Computed values

Compound & Case & Functional & Remark & in-plane IR intensity per cell (x + y) [km/mol] \\
\hline
OH-terminated α-Al2O3(0001) with 15.3 bridging OH nm⁻² & band of the Si-O stretch of O bonded to two Al and Si (one mode per cell) at the reacting site after the step O-H* + SiMe2(NMe2)2 → O-SiMe2(NMe2)* + HNMe2, 1.4 nm² surface cell & DFT-PBEsol & not checked against measurements; the product may have lower forms; rough, from few k-points & 27 \\